First-principles data

| Formula | Symmetry | Case | Theory | Remark | Result |
|---|---|---|---|---|---|
| h-BN | P63/mmc | B on N's site next to N on B's site, at the measured lattice, charge +1, spin 1/2, about Cs symmetry, nucleus: N with 1 N at 1.34 Å and 2 B at 1.45 to 1.54 Å, with the most spin | DD-PBE0 on HSE06 geometries | the sign means little, as η is near 1 | ¹⁴N quadrupole coupling constant e²qQ/h 3.04 MHz |
| wurtzite AlN | P63mc | Y on Al's site next to a vacancy of Al, charge 0, spin 3/2, about Cs symmetry, nucleus: N with 2 Al at 1.82 Å and 1 Y at 2.16 Å, 3.29 Å from the atom with the most spin | r2SCAN on HSE06 geometries | - | ¹⁴N quadrupole coupling constant e²qQ/h 5.91 MHz; Voronoi atomic spin population ρ 0.743 electrons |